Simulation summary

crystal, symmetry, case, theory, remark, result
Ti2In3, P4/m, -, PBEsol+SOC, -, average DOS within approximately ±0.2 eV of the Fermi level 0.669 states/eV per atom
Pt-Pd-Zn compound Pt5PdZn4, #123, -, r²SCAN, -, average DOS within approximately ±0.2 eV of the Fermi level 0.387 states/eV per atom
TaNbWRu3, P4mm, -, revTPSS, -, average DOS within approximately ±0.2 eV of the Fermi level 0.897 states/eV per atom
Ti-Au compound TiAu4, #87, -1% biaxial strain in the (001) plane, optPBE-vdW, "doubtful: the average over energy may be far from the value at the Fermi level itself, and can even change the other way", average DOS within approximately ±0.2 eV of the Fermi level 0.758 states/eV per atom
Ti-Cr-Mo-Ni compound Ti4CrMoNi2, #123, -, AM05, -, average DOS within approximately ±0.2 eV of the Fermi level 0.958 states/eV per atom
Cr-Ru compound CrRu3, #221, +0.8% uniaxial strain along [001], r²SCAN, -, average DOS within approximately ±0.2 eV of the Fermi level 1.014 states/eV per atom; Fermi velocity averaged over the Fermi surface 4.630 10⁵ m/s; total energy per atom referenced to zero strain 0.778 meV per atom; uniaxial tensile stress (negative in compression) 2.361 GPa
hafnium titanium silver antimonide Hf2Ti4AgSb, #6, -, PBEsol, -, average DOS within approximately ±0.2 eV of the Fermi level 0.864 states/eV per atom
Cr-Mn-Cu compound CrMnCu6, #123, -, GAM, not the ground state, average DOS within approximately ±0.2 eV of the Fermi level 0.414 states/eV per atom; spin polarization ratio near the Fermi energy -47.22 %; highest spin magnetic moment among all atomic sites 3.932 μ_B
Pd-Cu compound Pd5Cu3, #107, on the lattice of Ag5Cu3, vdW-DF-cx, -, average DOS within approximately ±0.2 eV of the Fermi level 1.147 states/eV per atom
BaCrS2, P4/nmm, -, PBEsol, -, average DOS within approximately ±0.2 eV of the Fermi level 0.144 states/eV per atom; spin polarization ratio near the Fermi energy 58.94 %; highest spin magnetic moment among all atomic sites 3.343 μ_B; MAE per atom (> 0 for easy axis) 0.060 meV per atom; magneto-crystalline anisotropy energy (MAE) per volume (positive values favour an easy axis) 0.419 MJ/m³; local orbital moment on the most magnetic species -0.021 μ_B
zirconium telluride Zr5Te4, #87, -1.5% biaxial strain in the (001) plane, revTPSS, -, average DOS within approximately ±0.2 eV of the Fermi level 0.584 states/eV per atom
ZrCrIr6, P4/mmm, -, r²SCAN, -, average DOS within approximately ±0.2 eV of the Fermi level 0.733 states/eV per atom; spin polarization ratio near the Fermi energy 22.82 %; highest spin magnetic moment among all atomic sites 2.371 μ_B
Mn-Mo-Pt-Ni compound MnMoPtNi, #47, -, MS-PBEl, doubtful, average DOS within approximately ±0.2 eV of the Fermi level 0.699 states/eV per atom; Fermi velocity averaged over the Fermi surface 2.795 10⁵ m/s; spin polarization ratio near the Fermi energy -33.21 %; highest spin magnetic moment among all atomic sites 3.023 μ_B
Sc-Fe-Co compound Sc2FeCo3, #166, -, PBEsol, -, average DOS within approximately ±0.2 eV of the Fermi level 1.179 states/eV per atom; spin polarization ratio near the Fermi energy -17.03 %; highest spin magnetic moment among all atomic sites 1.845 μ_B; MAE per atom (> 0 for easy axis) -0.072 meV per atom; magneto-crystalline anisotropy energy (MAE) per volume (positive values favour an easy axis) -0.887 MJ/m³; local orbital moment on the most magnetic species 0.041 μ_B
cubic perovskite BaMoO3, Pm-3m, -, HSE06, -, average DOS within approximately ±0.2 eV of the Fermi level 0.305 states/eV per atom
Mo-Ni-Co compound MoNi3Co2, #187, -, LDA, -, average DOS within approximately ±0.2 eV of the Fermi level 1.124 states/eV per atom; spin polarization ratio near the Fermi energy -47.94 %; highest spin magnetic moment among all atomic sites 1.627 μ_B; local orbital moment on the most magnetic species 0.090 μ_B